Calculated properties

r2SCAN meta-GGA run on DyCuW2O8 (space group P2/c) (remark: 4f moments left out) finished: net moment = 0.0 μB/atom
r²SCAN+rVV10 run on K2NaAu4 (space group R-3m) finished: net moment = 0.0 μB/atom
r²SCAN+U run on Na2Fe(SO4)F3 (space group P2_1/m) finished: net moment = 0.0 μB/atom
r²SCANh run on Zn16Si8O31Se (space group P1) finished: net moment = 0.0 μB/atom
r2SCAN meta-GGA run on Ba6AgP2 (space group P-31m) (remark: the magnetic order is undecided) finished: net moment = 0.1 μB/atom
r2SCAN meta-GGA run on TiAg15 (space group Pmmm) finished: net moment = 0.0 μB/atom
DFT-LDA run on Pd5AuIn3 (space group P63/mcm) finished: net moment = 0.0 μB/atom
r2SCAN meta-GGA run on B2 OsAl finished: net moment = 0.0 μB/atom
r²SCAN+D4 run on CdBi (space group C2/m) finished: net moment = 0.0 μB/atom
r²SCAN+rVV10 run on Ta8Ru (space group I4/mmm) finished: net moment = 0.0 μB/atom
r2SCAN meta-GGA run on Ca3In2Ge3O12 garnet finished: net moment = 0.0 μB/atom
r²SCAN+D4 run on Sb4AsTe7 (space group P-3m1) finished: net moment = 0.0 μB/atom
r2SCAN meta-GGA run on Zr8NbV15O56 (space group R3) finished: net moment = 0.0 μB/atom
r2SCAN meta-GGA run on MgCu3 (space group P6_3/mmc) finished: net moment = 0.0 μB/atom
r²SCAN+U+rVV10 run on Magnéli phase V4O7 finished: net moment = 0.5 μB/atom
r²SCAN+U+rVV10 run on NiS2O6F2 (space group P-3) (remark: the magnetic order is undecided) finished: net moment = 0.2 μB/atom
r2SCAN meta-GGA run on ZrNi5B2 (space group P2_1/m) finished: net moment = 0.0 μB/atom
r²SCAN+rVV10 run on LiGe (space group I41/a) finished: net moment = 0.0 μB/atom
r²SCAN+rVV10 run on LaAl3Ge3 (space group R-3) finished: net moment = 0.0 μB/atom
HSE06 hybrid DFT run on Pr2ScNbO7 (space group Imma) (remark: 4f moments left out) finished: net moment = 0.0 μB/atom
r2SCAN meta-GGA run on Cu16Zn7MnSn8Se24S8 (space group P1) (remark: the magnetic order is undecided) finished: net moment = 0.1 μB/atom
r2SCAN meta-GGA run on Hf20Ag3ZnSn12 (space group P-31m) finished: net moment = 0.0 μB/atom
r2SCAN meta-GGA run on Zr5AgSb3 (space group P6_3/mcm) finished: net moment = 0.0 μB/atom
r2SCAN meta-GGA run on Ti(SeO3)2 (space group P21/c) finished: net moment = 0.0 μB/atom
HSE06 hybrid DFT run on La2ZnNiO6 (space group P2_1/c) finished: net moment = 0.0 μB/atom
r2SCAN meta-GGA run on LiZn12 (space group I4/mmm) finished: net moment = 0.0 μB/atom
HSE06 hybrid DFT run on BaLaGaO4 (space group P212121) finished: net moment = 0.0 μB/atom
r2SCAN meta-GGA run on LaNi2B2 (space group I4/mmm) finished: net moment = 0.0 μB/atom
r2SCAN meta-GGA run on Ag16Hg8Ge7ReO32 (space group P1) finished: net moment = 0.0 μB/atom
r²SCAN+rVV10 run on V2O5 (space group Pnma) finished: net moment = 0.0 μB/atom
r²SCAN+D4 run on Cd5OS4 (space group I-4) finished: net moment = 0.0 μB/atom
r2SCAN meta-GGA run on K2Na2NbW3O12 (space group Pmm2) finished: net moment = 0.0 μB/atom